With HSE06 (partly with r2SCAN force constants) + T-matrix and Boltzmann transport, we obtain for W at a substitutional site (WC) in diamond (C) (1×10²⁰ cm⁻³ defects in the +2 charge state, W displaced from the lattice site on relaxation, without phonon–carrier scattering) (remark: the same calculation in r2SCAN missed its lab check on dopants that give free carriers; from a small supercell, whose images affect the defect strongly) an average inverse phonon lifetime due to defects at 4 THz of 29 ns⁻¹, an average inverse phonon lifetime due to defects at 6 THz of 1300 ns⁻¹, an average inverse phonon lifetime due to defects at 8 THz of 190 ns⁻¹, an average inverse phonon lifetime due to defects at 12 THz of 93 ns⁻¹, an average inverse phonon lifetime due to defects at 16 THz of 180 ns⁻¹ and an average inverse phonon lifetime due to defects at 24 THz of 180 ns⁻¹.
Calculations on H on As's site in zinc-blende InAs (space group F-43m) (neutral, H relaxed off the site, like an interstitial beside a vacancy, 1e20 defects/cm³) with r2SCAN + T-matrix and Boltzmann transport (remark: this method missed its lab check; the host's gap nearly or wholly closes in this functional) yield an average inverse phonon lifetime due to defects at 0.5 THz of 0.39 ns⁻¹, an average inverse phonon lifetime due to defects at 1 THz of 20 ns⁻¹, an average inverse phonon lifetime due to defects at 1.5 THz of 59 ns⁻¹ and an average inverse phonon lifetime due to defects at 2 THz of 71 ns⁻¹.
With PBEsol (partly with r2SCAN force constants) + T-matrix and Boltzmann transport, we obtain for Li on Si's site in 3C-SiC (space group F-43m) (charge -1, 2 unpaired electrons, no free-carrier scattering, 1e20 defects/cm³) (remark: the same calculation in r2SCAN missed its lab check on dopants that give free carriers; the defect's scattering is probably a little low; leaves out scattering by the defect's spin or reorientation; rough, as its electronic state depends on the k-points; sensitive to a small gap between the defect's levels) an average inverse phonon lifetime due to defects at 2 THz of 0.61 ns⁻¹, an average inverse phonon lifetime due to defects at 3 THz of 3.3 ns⁻¹, an average inverse phonon lifetime due to defects at 4 THz of 12 ns⁻¹, an average inverse phonon lifetime due to defects at 6 THz of 74 ns⁻¹, an average inverse phonon lifetime due to defects at 8 THz of 130 ns⁻¹ and an average inverse phonon lifetime due to defects at 12 THz of 110 ns⁻¹.
With r2SCAN + T-matrix and Boltzmann transport, we obtain for Al at the Zn position (AlZn) in zinc selenide (ZnSe) (charge +1, defect conc. 1E20 cm-3, w/o free-carrier scattering) (remark: this method missed its lab check on dopants that give free carriers; the defect's scattering is probably a little low) an average inverse phonon lifetime due to defects at 0.5 THz of 0.011 ns⁻¹, an average inverse phonon lifetime due to defects at 1 THz of 0.22 ns⁻¹, an average inverse phonon lifetime due to defects at 1.5 THz of 2.1 ns⁻¹, an average inverse phonon lifetime due to defects at 2 THz of 17 ns⁻¹ and an average inverse phonon lifetime due to defects at 3 THz of 59 ns⁻¹.